DFT results

Within optB88-vdW, Pd2W (I4/mmm) is found to have an electronic density of states near the Fermi level (within about 0.2 eV) of 0.713 states/eV per atom and an average band velocity magnitude at EF of 1.909 10⁵ m/s.
Within r2SCAN, Sc4As3S (Cmmm) (+2% biaxial strain in the (001) plane) is found to have an electronic density of states near the Fermi level (within about 0.2 eV) of 0.242 states/eV per atom, an energy difference ΔE with respect to the unstrained lattice of 9.535 meV atom⁻¹ and a direction-averaged in-plane stress σip (positive for tension) of 3.702 GPa.
AlNi2 (Cmc21) (at 5 GPa) was studied in r²SCAN-L, where its electronic density of states near the Fermi level (within about 0.2 eV) equals 0.729 states/eV per atom.
Within r²SCAN+SOC, InTi2 (Cmcm) (-2.25% biaxial strain in the (001) plane, other dimensions held) is found to have an electronic density of states near the Fermi level (within about 0.2 eV) of 0.798 states/eV per atom, an energy difference ΔE with respect to the unstrained lattice of 17.40 meV atom⁻¹ and a direction-averaged in-plane stress σip (positive for tension) of -7.223 GPa.
Within PBEsol, NiRhMo (P63/mmc) (on the lattice of TaRhNi) is found to have an electronic density of states near the Fermi level (within about 0.2 eV) of 1.577 states/eV per atom, a spin polarization near the Fermi level of 15.68 % and a max. atomic spin moment ms of 0.347 μB.
Within LDA (VWN), Bi2Hf (P4/nmm) is found to have an electronic density of states near the Fermi level (within about 0.2 eV) of 0.412 states/eV per atom.
Within r2SCAN, WMo8 (I4/mmm) (+3.6% biaxial strain in the (100) plane, other dimensions held) is found to have an electronic density of states near the Fermi level (within about 0.2 eV) of 0.566 states/eV per atom, an energy difference ΔE with respect to the unstrained lattice of 77.50 meV atom⁻¹ and a direction-averaged in-plane stress σip (positive for tension) of 20.26 GPa.
Within PBEsol, InScSe2 (P63/mmc) (on the lattice of ScInS2) is found to have an electronic density of states near the Fermi level (within about 0.2 eV) of 0.158 states/eV per atom.
epsilon-titanium monoxide was studied in PBEsol, where its electronic density of states near the Fermi level (within about 0.2 eV) equals 0.152 states/eV per atom, its unscreened plasma energy averaged over polarisation directions equals 2.053 eV, its Drude plasma frequency for light polarized in the basal plane equals 2.010 eV, its intraband plasma frequency ωp (E ∥ c) equals 2.135 eV, its bulk resistivity × MFP, directional mean equals 47.05 10⁻¹⁶ Ω m² and its basal-plane ρλ equals 45.92 10⁻¹⁶ Ω m².
Within r²SCAN+SOC, Sr2SnPbSi (Pm) (-1.2% biaxial strain in the (010) plane) is found to have an electronic density of states near the Fermi level (within about 0.2 eV) of 0.321 states/eV per atom, an energy difference ΔE with respect to the unstrained lattice of 2.784 meV atom⁻¹ and a direction-averaged in-plane stress σip (positive for tension) of -1.154 GPa.
Cr3FeAl4 (P4/mmm) was studied in MS-B86bl (remark: not the ground state), where its electronic density of states near the Fermi level (within about 0.2 eV) equals 0.531 states/eV per atom, its spin polarization near the Fermi level equals -62.65 % and its max. atomic spin moment ms equals 2.711 μB.
Mo3WNbTa (Pm) (on the lattice of TaNbWRu3) was studied in BLYP, where its electronic density of states near the Fermi level (within about 0.2 eV) equals 0.542 states/eV per atom.